4H-SiC (P63mc) with Sb on 2.08% of the Si sites (1.0×10²¹ cm⁻³), periodic array of neutral dopants, site beside 4 C (hexagonal), at the undoped r2SCAN lattice, site symmetry 3m, no spin-orbit coupling; TASK on r2SCAN geometries (remark: not checked against measurements; another form is close in energy, and other methods may prefer it); band velocity at EF normalised to the undoped value after correction for band folding by the dopant array 0.99; retained spectral weight (unfolded band, Fermi surface) 95 %; Sb-projected weight of the band at EF 7.5 %; host band weight on the substitution site before doping (at the Fermi surface) 1.5 %